Calculated properties

With rev-vdW-DF2, we obtain for the band of the bend of SiH bonded to C and two Si (mixed with the C-Si stretch of SiH bonded to C and two Cl; skeletal bend at C bonded to four Si; the higher in wavenumber of 2 such; one mode per cell) at the reacting site after the step SiH2Cl2(g) → SiHCl2* + H* (at the two atoms of one dimer (bare Si and bare C)) on clean Si(001)-2×1 (2.4 nm² cell) (remark: not checked against measurements; the product may have lower forms) an infrared intensity (per cell, field normal to the surface) of 3.9 km/mol.